cubic BNbO4 (space group No. 216), +2% biaxial strain in (001), no Poisson relaxation
functional: r²SCAN
avg. NN distance r_NN: 1.544 Å
shortest O nearest-neighbour distance: 1.482 Å
longest O–X distance (X = first-shell neighbor): 1.482 Å

monoclinic MoSTe (space group No. 8)
functional: r2SCAN+D3(BJ)
length of lattice vector a: 13.88 Å
b-axis lattice constant: 3.350 Å
c: 10.07 Å
D_calc: 6.430 g/cm3
avg. NN distance r_NN: 2.502 Å
interaxial angle β in the conventional cell: 122.2 °